Al<sub>3</sub>In<sub>4</sub>Sb<sub>7</sub> in #160, R3m configuration, 14% heteroatomic pairs by r²SCAN -> relative energy vs. the R3m ordering with 29% heteroatomic pairs 0.733 meV/atom
In<sub>7</sub>P<sub>4</sub>As<sub>3</sub> in #160, R3m configuration, 14% heteroatomic pairs by r²SCAN -> relative energy vs. the R3m ordering with 29% heteroatomic pairs -0.128 meV/atom